[r2SCAN+rVV10] K2Pb2Se3 (potassium lead selenide) (C2/c, #15): shear modulus G = 10 GPa, tensile modulus = 25 GPa
[DFT-r2SCAN] YNb2O5N (P1): shear modulus G = 72 GPa, tensile modulus = 187 GPa